According to r²SCANh, orthorhombic Li₅CuO₃ (Imm2) has a calculated lowest direct bandgap of 2.96 eV, a density ρ of 3.20 g/cm^3 and an energy above the convex hull of competing phases of 128 meV/atom.
At the HSE06+D3 level, Rb3Fe2Cl9 (P63mc) shows a calculated lowest direct bandgap of 3.02 eV and a density ρ of 3.23 g/cm^3.
At the hybrid DFT (HSE06) level, K3Na(SO4)2 (P-3m1) shows a calculated lowest direct bandgap of 7.38 eV, a density ρ of 2.64 g/cm^3 and an energy above the convex hull of competing phases of -2 meV/atom. In the lab, K3Na(SO4)2 (P-3m1) shows a density of 2.7 g/cm³ (glaserite (aphthitalite)).
According to hybrid DFT (HSE06), trigonal Na₅ScO₂F₄ (P3̄m1) has a calculated lowest direct bandgap of 6.13 eV.
At the r²SCAN+rVV10 level, orthorhombic K₂MnSe₂ (Ibam) shows a calculated lowest direct bandgap of 2.73 eV.
At the hybrid DFT (HSE06) level, orthorhombic CsNaPdH₂ (Cmcm) shows a calculated lowest direct bandgap of 0.83 eV.
According to HSEsol, orthorhombic RbLuHfO₄ (Pmmn) has a calculated lowest direct bandgap of 5.43 eV, a calculated band gap with SOC of 5.39 eV, a density ρ of 6.81 g/cm^3 and an energy above the convex hull of competing phases of 30 meV/atom.
At the DFT (r2SCAN) level, monoclinic KCrP₂S₇ (C2) shows a calculated lowest direct bandgap of 2.17 eV.
At the r²SCAN+D4 level, monoclinic AuXeF₃ (Cm) shows a calculated lowest direct bandgap of 2.30 eV.
According to hybrid DFT (HSE06), monoclinic Ba₃ZnMn₂O₆ (C2) has a calculated lowest direct bandgap of 2.83 eV.
According to hybrid DFT (HSE06), tetragonal Tl₂SnSe₅ (I4/mcm) has a calculated lowest direct bandgap of 1.04 eV.
According to hybrid DFT (HSE06), monoclinic K₃LuI₆ (C2) has a calculated lowest direct bandgap of 4.69 eV.